Calculated properties

intermetallic Pt₇Cu₂ [P3̄1m], Cu-site Ag (Ag(Cu)), 1 in every 6 substituted / DFT (PBEsol) / density of states within about 0.4 eV of the Fermi level: 1.100 states/eV per atom
Ba2Ag3Sn5 [C222], Y substituting for Ba, 1 in 6 / DFT (PBEsol) / density of states within about 0.4 eV of the Fermi level: 0.418 states/eV per atom
Al2In4N4SbP [Cm] / DFT (PBEsol) / density of states within about 0.4 eV of the Fermi level: 0.068 states/eV per atom / shear modulus (Hill average): 44.53 GPa / Young's modulus (Hill average): 117.1 GPa / highest zone-centre vibration of the computed cell: 678.0 cm⁻¹ / energy of mixing from AlIn2N2P and AlIn2N2Sb in the Imm2 structure: 18.50 meV/atom / Poisson's ratio (Hill average): 0.315
scandium rhodium copper boride (Sc₂Rh₅CuB₂) [P4/mbm], B-site C (C(B)), 1 in every 8 substituted / DFT (PBEsol) / density of states within about 0.4 eV of the Fermi level: 0.481 states/eV per atom
intermetallic Sc₂Hf₃Co₂ [P1̄] / DFT (PBEsol) / density of states within about 0.4 eV of the Fermi level: 1.108 states/eV per atom
Nb2GaC MAX phase [P63/mmc] / OFR2 / density of states within about 0.4 eV of the Fermi level: 0.411 states/eV per atom
LaNiN [P42/mmc], Pd substituting for Ni, 12.5% Pd / optB88-vdW / density of states within about 0.4 eV of the Fermi level: 0.529 states/eV per atom
palladium indium antimonide (Pd₆InSb) [P6̄m2], In-site Pb (Pb(In)), 1 in every 6 substituted / r2SCAN meta-GGA / density of states within about 0.4 eV of the Fermi level: 0.419 states/eV per atom
calcium titanium oxide (CaTi₂O₄) [Cmcm] / DFT (PBEsol) / density of states within about 0.4 eV of the Fermi level: 0.418 states/eV per atom
intermetallic Au₂Cu₁₃ [P1̄] / r²SCAN-L / density of states within about 0.4 eV of the Fermi level: 0.292 states/eV per atom
lanthanum bismuth nitride (La₇Bi₃N₂) [I4/mmm], neutral Bi-site vacancy (V(Bi)) (12-fold site), supercell of 24 atoms / r²SCAN+SOC / density of states within about 0.4 eV of the Fermi level: 0.862 states/eV per atom
calcium platinum copper arsenide (Ca₂Pt₃CuAs₄) [C222], As-site Pb (Pb(As)) (site 2 of 3), 1 in every 12 substituted / HISS / density of states within about 0.4 eV of the Fermi level: 0.291 states/eV per atom
Mo2V2S7Se [P3m1], neutral Mo vacancy (site 2 of 2), 36-atom cell / r²SCAN+rVV10 / density of states within about 0.4 eV of the Fermi level: 0.199 states/eV per atom / spin polarisation near the Fermi level: -42.09 % / net spin moment of the cell: 5.795 μB / largest spin moment on one atom: 0.956 μB
intermetallic AuInSn [F4̄3m] / DFT-LDA (remark: doubtful) / density of states within about 0.4 eV of the Fermi level: 0.344 states/eV per atom
TiTa2NbC4 [P4/mmm], neutral C vacancy (next to 1 Nb, 4 Ta and 1 Ti), 32-atom cell / optB88-vdW / density of states within about 0.4 eV of the Fermi level: 0.342 states/eV per atom
MnFe2ZnN [P4/mmm], Ni substituting for Fe, 1 in 12 / r2SCAN meta-GGA / density of states within about 0.4 eV of the Fermi level: 0.497 states/eV per atom / spin polarisation near the Fermi level: -61.15 % / net spin moment of the cell: 46.81 μB / largest spin moment on one atom: 3.227 μB
rhombohedral LaCuO₃, Cu-site Bi (Bi(Cu)), 1 in every 8 substituted / DFT (PBEsol) / density of states within about 0.4 eV of the Fermi level: 0.270 states/eV per atom
hafnium chromium nitride (Hf₄CrN₄) [I4/m] / mBEEF / density of states within about 0.4 eV of the Fermi level: 0.336 states/eV per atom / spin polarisation near the Fermi level: -8.73 % / largest spin moment on one atom: 2.438 μB
calcium zinc silicide (CaZnSi) [P6₃/mmc], Si-site Sn (Sn(Si)), 25% Sn doping / WC / density of states within about 0.4 eV of the Fermi level: 0.297 states/eV per atom
intermetallic Co₇Pd₂Ni₅ [P3m1], Co-site Al (Al(Co)) (site 6 of 7), 4.76% Al doping / DFT (PBEsol) / density of states within about 0.4 eV of the Fermi level: 1.255 states/eV per atom / spin polarisation near the Fermi level: -60.41 % / net spin moment of the cell: 42.49 μB / largest spin moment on one atom: 1.694 μB
WMo4Ge10 [Fmmm], Si substituting for Ge (next to 5 Ge, 2 Mo and 3 W), 1 in 30 / rev-vdW-DF2 / density of states within about 0.4 eV of the Fermi level: 0.252 states/eV per atom
cobalt zinc cadmium silicide (Co₆Zn₂CdSi₃) [Cmmm] / HSE06 hybrid DFT / density of states within about 0.4 eV of the Fermi level: 0.320 states/eV per atom / shear modulus (Hill average): 101.1 GPa / Young's modulus (Hill average): 257.4 GPa / highest zone-centre vibration of the computed cell: 422.9 cm⁻¹ / Poisson's ratio (Hill average): 0.273 / longitudinal speed of sound in a polycrystal: 6.246 km/s
La3Al2I2 [P-1], Si substituting for Al (3-fold site), 1 in 8 / DFT-LDA / density of states within about 0.4 eV of the Fermi level: 0.621 states/eV per atom
orthorhombic LaTiO₃, O-site F (F(O)) (5-fold site), 4.17% F doping / SG4 / density of states within about 0.4 eV of the Fermi level: 0.503 states/eV per atom
scandium phosphide (Sc₇P₃) [P6₃mc], neutral P-site vacancy (V(P)), supercell of 40 atoms / HSE12s / density of states within about 0.4 eV of the Fermi level: 0.692 states/eV per atom
Ca2AgAl7 [P4mm] / r²SCAN+SOC / density of states within about 0.4 eV of the Fermi level: 0.232 states/eV per atom
intermetallic Fe₂Pd₆CuAg [Cm] / r2SCAN meta-GGA / density of states within about 0.4 eV of the Fermi level: 0.628 states/eV per atom / spin polarisation near the Fermi level: -40.73 % / largest spin moment on one atom: 3.253 μB
Ti3Pt [Pm-3n] / SOGGA / density of states within about 0.4 eV of the Fermi level: 1.180 states/eV per atom
YIr3 [C2/m] / vdW-DF-cx / density of states within about 0.4 eV of the Fermi level: 0.899 states/eV per atom
G-phase Ti₆Ni₇Al₁₆, neutral antisite Ni on the Al sublattice (Ni(Al)) (12-fold site), supercell of 29 atoms / HSE12 / density of states within about 0.4 eV of the Fermi level: 0.238 states/eV per atom
Cu₂HgGeS₂Te₂ [Fmm2], Cu-site Zn (Zn(Cu)), 1 in every 8 substituted / DFT (PBEsol) / density of states within about 0.4 eV of the Fermi level: 0.167 states/eV per atom
W [Pm-3n], Ag substituting for W (14-fold site), 3.12% Ag / r2SCAN meta-GGA / density of states within about 0.4 eV of the Fermi level: 0.426 states/eV per atom